{"formula": "diffusion of the pair of substitutional Cu and a vacancy on Ta sites in bulk WC-type TaN", "xc": "PBEsol", "remark": "not checked against measurements; not relaxed in its magnetic state", "migration barrier Em [eV]": 3.12}
{"formula": "HfC", "sg": "Fm-3m", "case": "vacancy-assisted gold migration, replacing carbon, with a carbon-site vacancy as its partner", "xc": "r2SCAN", "remark": "not checked against measurements; activation energies built on it missed their lab check", "migration barrier in all three dimensions [eV]": 4.05, "E_saddle,max (solute hops) − E_min (solute–vacancy pair) [eV]": 2.49}
{"formula": "diffusion of the pair of substitutional Pd and a vacancy on Al sites along the Σ5 (210)[001] symmetric tilt grain boundary in L12 Al3Sc", "xc": "r2SCAN", "remark": "not checked against measurements", "[001] migration barrier [eV]": 1.31, "[1-20] migration barrier [eV]": 2.09, "lowest-direction migration energy relative to bulk [eV]": -0.05, "migration barrier in the easiest direction minus the bulk's, plus the segregation energy [eV]": -1.83}